DD-PBE0 on HSE06 geometries gives substitutional La on the Hf site (La_Hf) in ordered Hf0.5Zr0.5O2 (Pc) (polar orthorhombic phase, Hf and Zr in alternate (001) planes, charge +2, spin 3/2, about C1 symmetry, nucleus: Zr with 7 O at 2.03 to 2.28 Å, 7.65 Å from the atom with the most spin) (remark: a lower, rearranged state exists; the defect's images may have set the spin's place; the isotropic part lacks core polarization) a ⁹¹Zr anisotropic hyperfine coupling constant b (A∥ = a + 2b) of -1.87 MHz.

HSE predicts that substitutional N on the O site complexed with a vacant O site (N_O–Va_O) in monoclinic ZrO2 (charge 0, spin 1/2, on the O site with 4 Zr at a mean 2.21 Å and the O site with 3 Zr at a mean 2.09 Å, about C1 symmetry, nucleus: Zr with 7 O at 2.06 to 2.28 Å, 3.39 Å from the atom with the most spin) (remark: hardly checked against measurements for such a metal; the orbital term is left out, and may be large; the isotropic part lacks core polarization) has a ⁹¹Zr anisotropic hyperfine coupling constant b (A∥ = a + 2b) of -0.43 MHz.